Formula; Space group; System; Functional; Remark; Result; experimental value
CuPtSn6; No. 148; on the lattice of PtAgSn6; PET-OMAD-S (machine-learned potential); -; bulk modulus B0 51 GPa; -
La2NiO6V; No. 148; +0.5% biaxial strain in the (0001) plane; PET-OMat-S (machine-learned potential); not the ground state; average volume per atom 12 Å³/atom; -
La5P4S; No. 71; -; PET-OMat-S (machine-learned potential); -; heat of formation -1.8 eV per atom; -
Sr2Rh2Fe; Immm; -; PET-OMat-S (machine-learned potential); not the ground state; average volume per atom 23 Å³/atom; -
Al; Pm-3n; -; EAM (force field); -; bulk modulus B0 108 GPa; Al (Fm-3m): bulk modulus 70 GPa (approximate)
Pt3S3SeTe4Ti; No. 8; -; r²SCAN+D3(BJ); -; "a-axis length 23.57 angstrom; b 3.744 angstrom; unit cell dimension c 6.322 angstrom; theoretical density 7.963 g/cm³; mean distance to the closest neighbouring atom 2.497 angstrom; conventional-cell β 99.77 degrees"; -
Pd5Rh4; No. 139; -; PET-OMat-S (machine-learned potential); -; bulk modulus B0 195 GPa; -
La2SSe2; No. 12; -; GW (G₀W₀@r²SCAN); -; computed smallest valence-to-conduction band gap at the same k-point 3.164 eV; -
SrCd3Ga2; P6/mmm; -; PET-OMat-S (machine-learned potential); doubtful: it relaxed to a cell whose proportions differ from the given one's by over 8%; min. optical phonon freq. at Γ (imag. as negative) 16.63 cm^-1; -
Ag2AuPt; No. 166; -2.4% uniaxial strain along [0001]; r²SCAN; -; "near-Fermi-level density of states (DOS, window half-width ≈ 0.2 eV) 0.328 states/eV per atom; average band velocity magnitude at EF 9.923 10⁵ m/s; uniaxial stress (+ tensile, − compressive) -3.693 GPa"; -
SnV; No. 191; +2% biaxial strain in the (10-10) plane, other dimensions held; PBEsol+DMFT; -; computed VBM–CBM gap 0.0 eV; -
Ba2Cu3FeGa10; No. 8; at 5 GPa; HSE; -; computed VBM–CBM gap 0.0 eV; -
Al4As3GaP2; No. 119; -; DSH; -; computed VBM–CBM gap 2.3 eV; -
CdO3Si; No. 167; on the lattice of ZnSiO3; GGA-PBEsol; -; "modulus of rigidity (Hill average) 83.30 GPa; aggregate Young's modulus Y (VRH) 232.1 GPa; isotropic Poisson ratio (VRH) 0.393; speed of sound (longitudinal, polycrystalline) 7.977 km/s; transverse sound velocity vt of the polycrystalline aggregate 3.350 km/s; Debye temperature ΘD from the average sound velocity 554.1 K"; -
Zr3AlC; Pm-3m; +1% biaxial strain in the (001) plane; N12; -; computed VBM–CBM gap 0.0 eV; -
C3H3IN2O3; No. 11; at 4.5 GPa; r²SCANh; -; computed smallest valence-to-conduction band gap at the same k-point 3.127 eV; -